DFT results

Formula, Symmetry, System, Functional, Remark, Result
MgScNi, P4/mmm, -, DFT-LDA, -, DOS within ~0.4 eV of EF 0.659 states/eV per atom
Sc4SiAsS2, No. 10, "Sn substituting for As, sublattice concentration 1/4", r2SCAN-L, "doubtful: the average over energy may be far from the value at the Fermi level itself, and can even change the other way", DOS within ~0.4 eV of EF 0.276 states/eV per atom
Li3CdTi4Al4Ga4, No. 42, -, HISS, -, DOS within ~0.4 eV of EF 0.271 states/eV per atom; enthalpy of mixing ΔH_mix from the Pmm2 end members CdTiAlGa and LiTiAlGa 15.22 meV atom⁻¹
Ta4NbMo3, Pmmm, "neutral Nb-on-Ta antisite (next to 6 Mo, 2 Nb and 6 Ta), 32-atom cell", GGA-PBEsol, -, DOS within ~0.4 eV of EF 0.916 states/eV per atom
Nb3SnS6, P6322, "Sb substituting for Nb (site 2 of 2), 1 in 12", GGA-PBEsol, -, DOS within ~0.4 eV of EF 0.324 states/eV per atom
Ag4Cu, I4/mmm, "neutral Ag vacancy (next to 8 Ag and 4 Cu), 25-atom cell", r2SCAN+SOC, -, DOS within ~0.4 eV of EF 0.263 states/eV per atom
ordered In0.25Al0.75BAs2, No. 8, -, HISS, -, DOS within ~0.4 eV of EF 0.020 states/eV per atom
La12Sc6CoPt11, No. 38, -, mBEEF, -, DOS within ~0.4 eV of EF 0.971 states/eV per atom